Calculated properties

crystal & method & remark & result \\
\hline
a-ZnSiInOx (Zn:Si:In = 49:30:21) & r²SCAN+rVV10 & a learned potential made the glass & mean Born effective charge of indium 3.18 e; mean Born effective charge of oxygen -1.89 e; mean Born effective charge of silicon 3.17 e; mean Born effective charge of zinc 2.12 e \\
amorphous In66Sn23Zr11 oxide & r²SCAN+rVV10 & a learned potential made the glass & mean Born effective charge of indium 3.31 e; mean Born effective charge of oxygen -2.20 e; mean Born effective charge of tin 4.06 e; mean Born effective charge of zirconium 5.05 e \\
a-P–Se (9 at.% P and 91 at.% Se) & r²SCAN+rVV10 & a learned potential made the glass & mean Born effective charge of phosphorus 1.65 e; mean Born effective charge of selenium -0.17 e \\
a-ZnGeWAlOx (Zn:Ge:W:Al = 50:25:20:5) & r²SCAN+rVV10 & a learned potential made the glass & mean Born effective charge of aluminum 3.09 e; mean Born effective charge of germanium 3.39 e; mean Born effective charge of oxygen -1.83 e; mean Born effective charge of tungsten 4.81 e; mean Born effective charge of zinc 2.24 e \\
a-Si-B-O-N (cation ratio Si:B = 84:16, N/(N+O) = 0.83) & r²SCAN+rVV10 & a learned potential made the glass & mean Born effective charge of boron 2.08 e; mean Born effective charge of nitrogen -2.36 e; mean Born effective charge of oxygen -2.00 e; mean Born effective charge of silicon 3.31 e \\
a-GeTe (atomic ratio Ge:Te = 20:80) & r²SCAN+rVV10 & a learned potential made the glass & mean Born effective charge of germanium 2.12 e; mean Born effective charge of tellurium -0.53 e \\
a-La-Mg-Sr-O-N (cation ratio La:Mg:Sr = 80:12:8, N/(N+O) = 0.06) & r²SCAN+rVV10 & a learned potential made the glass & mean Born effective charge of lanthanum 3.96 e; mean Born effective charge of magnesium 1.92 e; mean Born effective charge of nitrogen -3.24 e; mean Born effective charge of oxygen -2.62 e; mean Born effective charge of strontium 2.50 e \\
a-SiBLaOx (Si:B:La = 64:26:10) & r²SCAN+rVV10 & a learned potential made the glass & mean Born effective charge of boron 2.26 e; mean Born effective charge of lanthanum 3.78 e; mean Born effective charge of oxygen -1.66 e; mean Born effective charge of silicon 3.25 e \\
a-HfLuTaLaOx (Hf:Lu:Ta:La = 67:18:9:6) & r²SCAN+rVV10 & a learned potential made the glass & mean Born effective charge of hafnium 4.99 e; mean Born effective charge of lanthanum 4.30 e; mean Born effective charge of lutetium 3.83 e; mean Born effective charge of oxygen -2.48 e; mean Born effective charge of tantalum 5.66 e \\
a-LuTaOx (Lu:Ta = 50:50) & r²SCAN+rVV10 & a learned potential made the glass & mean Born effective charge of lutetium 3.85 e; mean Born effective charge of oxygen -2.33 e; mean Born effective charge of tantalum 5.50 e \\
a-ZnSnGaOx (Zn:Sn:Ga = 64:31:5) & r²SCAN+rVV10 & a learned potential made the glass & mean Born effective charge of gallium 3.02 e; mean Born effective charge of oxygen -2.07 e; mean Born effective charge of tin 3.93 e; mean Born effective charge of zinc 2.17 e \\
a-ZrTaOx (Zr:Ta = 65:35) & r²SCAN+rVV10 & a learned potential made the glass & mean Born effective charge of oxygen -2.55 e; mean Born effective charge of tantalum 5.98 e; mean Born effective charge of zirconium 5.30 e \\
amorphous Sb40Ge8Se52 & r²SCAN+rVV10 & a learned potential made the glass & mean Born effective charge of germanium 2.42 e; mean Born effective charge of antimony 2.26 e; mean Born effective charge of selenium -2.09 e \\
amorphous Ge23In17Se60 & r²SCAN+rVV10 & a learned potential made the glass & mean Born effective charge of germanium 2.37 e; mean Born effective charge of indium 3.03 e; mean Born effective charge of selenium -1.77 e \\
a-Si-Al-Zr-B-O-N (cation ratio Si:Al:Zr:B = 52:29:10:9, N/(N+O) = 0.16) & r²SCAN+rVV10 & a learned potential made the glass & mean Born effective charge of aluminum 2.81 e; mean Born effective charge of boron 2.22 e; mean Born effective charge of nitrogen -2.14 e; mean Born effective charge of oxygen -1.83 e; mean Born effective charge of silicon 3.26 e; mean Born effective charge of zirconium 4.46 e \\
a-ZrLaHfOx (Zr:La:Hf = 54:31:15) & r²SCAN+rVV10 & a learned potential made the glass & mean Born effective charge of hafnium 4.97 e; mean Born effective charge of lanthanum 4.26 e; mean Born effective charge of oxygen -2.59 e; mean Born effective charge of zirconium 5.02 e \\
a-BiPbOx (Bi:Pb = 66:34) & r²SCAN+rVV10 & a learned potential made the glass; the cells have voids & mean Born effective charge of bismuth 3.67 e; mean Born effective charge of oxygen -2.52 e; mean Born effective charge of lead 2.76 e \\
a-Si-Al-O-N (cation ratio Si:Al = 74:26, N/(N+O) = 0.08) & r²SCAN+rVV10 & a learned potential made the glass & mean Born effective charge of aluminum 2.63 e; mean Born effective charge of nitrogen -1.94 e; mean Born effective charge of oxygen -1.66 e; mean Born effective charge of silicon 3.17 e \\
a-ZnSnInGaOx (Zn:Sn:In:Ga = 30:28:24:18) & r²SCAN+rVV10 & a learned potential made the glass & mean Born effective charge of gallium 3.02 e; mean Born effective charge of indium 3.30 e; mean Born effective charge of oxygen -2.08 e; mean Born effective charge of tin 3.98 e; mean Born effective charge of zinc 2.21 e \\
a-Ge–As–S (29 at.% Ge, 34 at.% As and 37 at.% S) & r²SCAN+rVV10 & a learned potential made the glass & mean Born effective charge of arsenic 0.04 e; mean Born effective charge of germanium 2.22 e; mean Born effective charge of sulfur -1.77 e \\
amorphous Ti60Ta21Nb19 oxide & r²SCAN+rVV10 & a learned potential made the glass & mean Born effective charge of niobium 6.40 e; mean Born effective charge of oxygen -2.65 e; mean Born effective charge of tantalum 6.74 e; mean Born effective charge of titanium 5.33 e \\
amorphous Si66Ca34 oxynitride with 7% N & r²SCAN+rVV10 & a learned potential made the glass & mean Born effective charge of calcium 2.36 e; mean Born effective charge of nitrogen -2.03 e; mean Born effective charge of oxygen -1.75 e; mean Born effective charge of silicon 3.08 e \\
amorphous Hf76Al18La6 oxynitride with 24% N & r²SCAN+rVV10 & a learned potential made the glass & mean Born effective charge of aluminum 2.95 e; mean Born effective charge of hafnium 4.81 e; mean Born effective charge of lanthanum 4.22 e; mean Born effective charge of nitrogen -3.04 e; mean Born effective charge of oxygen -2.52 e \\
amorphous Hf68Zr23Al9 oxide & r²SCAN+rVV10 & a learned potential made the glass & mean Born effective charge of aluminum 3.00 e; mean Born effective charge of hafnium 4.98 e; mean Born effective charge of oxygen -2.47 e; mean Born effective charge of zirconium 5.07 e \\
amorphous Hf38Zr29La21Mg12 oxide & r²SCAN+rVV10 & a learned potential made the glass & mean Born effective charge of hafnium 4.88 e; mean Born effective charge of lanthanum 4.23 e; mean Born effective charge of magnesium 2.17 e; mean Born effective charge of oxygen -2.50 e; mean Born effective charge of zirconium 4.97 e \\
amorphous Si63Sr21K16 oxide & r²SCAN+rVV10 & a learned potential made the glass & mean Born effective charge of potassium 1.19 e; mean Born effective charge of oxygen -1.69 e; mean Born effective charge of silicon 3.06 e; mean Born effective charge of strontium 2.39 e \\
amorphous titanium tellurium oxide (Ti/(Ti+Te) = 0.42) & r²SCAN+rVV10 & a learned potential made the glass & mean Born effective charge of oxygen -2.39 e; mean Born effective charge of tellurium 4.41 e; mean Born effective charge of titanium 5.27 e \\
amorphous Ti47La20Al18Nb15 oxide & r²SCAN+rVV10 & a learned potential made the glass & mean Born effective charge of aluminum 3.15 e; mean Born effective charge of lanthanum 4.41 e; mean Born effective charge of niobium 5.83 e; mean Born effective charge of oxygen -2.41 e; mean Born effective charge of titanium 4.79 e \\
a-Si0.491N0.509:H (26 at.% H, ρ = 2.3 g/cm³) & r²SCAN+rVV10 & a learned potential made the glass & mean Born effective charge of hydrogen -0.43 e; mean Born effective charge of nitrogen -2.41 e; mean Born effective charge of silicon 2.78 e \\
a-BiTiOx (Bi:Ti = 50:50) & r²SCAN+rVV10 & a learned potential made the glass & mean Born effective charge of bismuth 4.46 e; mean Born effective charge of oxygen -2.69 e; mean Born effective charge of titanium 4.94 e \\
a-SiBPLiOx (Si:B:P:Li = 56:25:10:9) & r²SCAN+rVV10 & a learned potential made the glass; the cells have voids & mean Born effective charge of boron 2.27 e; mean Born effective charge of lithium 1.07 e; mean Born effective charge of oxygen -1.56 e; mean Born effective charge of phosphorus 3.37 e; mean Born effective charge of silicon 3.24 e \\
a-TaZrTiOx (Ta:Zr:Ti = 43:38:19) & r²SCAN+rVV10 & a learned potential made the glass & mean Born effective charge of oxygen -2.54 e; mean Born effective charge of tantalum 6.17 e; mean Born effective charge of titanium 4.94 e; mean Born effective charge of zirconium 5.46 e \\